Simulation summary

Crystal, Symmetry, Case, Theory, Largest principal value of the long-wavelength refractive index n∞, Single-oscillator energy E0 [eV]
scandium carbodiimide (Sc2(CN2)3), "R-3c, #167", -, "r²SCAN with the gap of HSE06, with independent particles", 2.50, 6.4
Ba2LaTaO6, "C2/m, #12", -, "r²SCAN with the gap of HSE06, with independent particles", 2.03, 9.4
Sr2ZnS3, "Pnma, #62", gap: own, "r²SCAN+rVV10, with independent particles", 2.31, 6.3
TiSn2O6, "P42/mnm, #136", -, "r²SCAN with the gap of HSE06, with independent particles", 2.15, 8.4
KNaLaNbO5, "P4/nmm, #129", -, "r²SCAN with the gap of HSE06, with independent particles", 1.88, 9.5
ordered ZnSe0.25S0.75, "P-43m, #215", -, "r²SCAN+rVV10 with the gap of HSE06, with independent particles", 2.33, 6.9
Ag2ZnSnTe4, I-4, -, "r²SCAN with the gap of HSE06, with independent particles", 3.19, 2.5
ordered ZnTe0.125Se0.875, "F-43m, #216", -, "r²SCAN with the gap of HSE06, with independent particles", 2.50, 5.6
SnGeO3, R-3, -, "r²SCAN with the gap of HSE06, with independent particles", 2.13, 6.5
Mo2SeS3, P3m1, -, "r²SCAN+rVV10 with the gap of HSE06, with independent particles", 3.77, 3.6
Ba3Sc4O9, "R-3m, #166", gap: G0W0, "r²SCAN with the gap of G0W0 from r²SCAN, with independent particles", 2.01, 9.7
SrZn2O3, Cmc21, -, "r²SCAN with the gap of HSE06, with independent particles", 1.87, 8.4
orthorhombic copper zinc germanium sulfide, -, -, "r²SCAN+rVV10 with the gap of HSE06, with independent particles", 2.68, 5.1
ordered Mg0.2Hg0.8Te, "I-4, #82", -, "r²SCAN with the gap of HSE06, with independent particles", 3.22, 2.0
weberite-type La3TaO7, -, gap: own, "r²SCAN, with independent particles", 2.15, 8.0
TlSe-type thallium indium ditelluride, -, -, "r²SCAN+rVV10 with the gap of HSE06, with independent particles", 3.45, 3.6